First-principles data

We ran HISS+SOC on Ga2AlSb3 (10-10) [P6_3mc, No. 186] (film 11.2 angstroms in thickness) and found that its calculated Eg is 1.1 eV. We ran HSE06 on IrRh2Pt (11-20) [R-3m, No. 166] (film 8.1 angstroms in thickness) and found that its calculated Eg is 0.0 eV. When a film, in (100) orientation, of YZnSn2 (thickness ~9 Å, Ge replacing the outermost Sn atoms) is calculated with r2SCAN, the calculated Eg is 0.0 eV. We ran PBEsol on the (11-20) surface of NaTl2CrCl6 [P-3m1] (13.8 Å film) and found that its calculated Eg is 1.6 eV.